DFT results

| formula | case | theory | remark | result |
|---|---|---|---|---|
| eulytite (Bi$_{4}$Si$_{3}$O$_{12}$) | Mg on the Bi site (Mg$_{Bi}$), substituted fraction x = 1/8 | LDA | doubtful: the moment doesn't fit the electron count, so bands are partly filled on this k-mesh | total spin magnetic moment of the cell 0.802 μB; largest on-site spin moment 0.038 μB |
| ilmenite-type CaSnO$_{3}$ | (10$\bar{1}$1) slab, thickness t = 4.5 Å | SevenNet-0 (machine-learned potential) | - | surface energy per unit area 0.89 J/m2 |